First-principles data

the Bethe-Salpeter equation (on r2SCAN's bands) run on CFO3Rb3 (No. 167) finished: BSE binding energy of the lowest singlet exciton = 2.227 eV, splitting between the lowest singlet and the first non-dark singlet = 1980 meV, exciton singlet–triplet splitting = 302.4 meV
the Bethe-Salpeter equation (on r2SCAN's bands) run on S3Sr (No. 41) finished: BSE binding energy of the lowest singlet exciton = 0.352 eV, splitting between the lowest singlet and the first non-dark singlet = 0.000 meV, exciton singlet–triplet splitting = 379.8 meV